At the DD-r²SCANH with spin-orbit coupling level, Ga₃LiAs₂Te₂ (P4̄m2) shows a difference between the lowest direct and fundamental band gaps (E_dir − Eg) in DD-r2SCANH of 0.00 eV.
At the GGA-PBEsol level, SnCu₂BaSe₄ (Ama2) shows a bulk modulus B0 of 41 GPa.
At the r²SCAN+rVV10 level, GaCdON (Pna2₁) shows a modulus of rigidity of 49 GPa and an E of 131 GPa.
At the GGA-PBEsol level, TaCo3Ga2 (P-3m1) shows a modulus of rigidity of 89 GPa and an E of 235 GPa.
As measured, MgO (Fm-3m) has a band gap of 7.8 eV (rock-salt, approximate) and a density of 3.58 g/cm³ (periclase, 298 K). At the r²SCAN0 level, MgO (Fm-3m) shows a computed minimum direct band gap of 8.11 eV, a D_calc of 3.68 g cm⁻³ and an energy relative to the most stable decomposition products of -1614 meV per atom.
At the r²SCAN level, the SrBa₃N₂F₂(010) surface (Cm) shows an electron affinity (semilocal DFT) of 0.49 eV and a semilocal IP of 2.01 eV.
At the r²SCAN+D3 level, As₄S₃ (Pnma) shows a static relative permittivity εr screening a point charge of 6.1.
At the GGA-PBEsol level, the GaZr₄N₂(101̄3) surface (P6₃/mmc) shows a surface energy σ of 1.95 J m-2.
According to r²SCAN, the ZnRhTi(112̄0) surface (P3̄m1) has an adsorption energy of CO calculated with the r²SCAN functional of -2.26 eV.
According to r²SCAN0, TiBa₂₄Si₇O₄₀ (I4̄m2) has a net spin moment of 0.00 μ_B/atom.
At the r²SCAN+rVV10 level, AlTh₂ (I4/mcm) shows an enthalpy of formation of -0.24 eV per atom.
According to r²SCAN, the CuLiP(001) surface (P4/nmm) has a surface energy σ of 0.50 J m-2.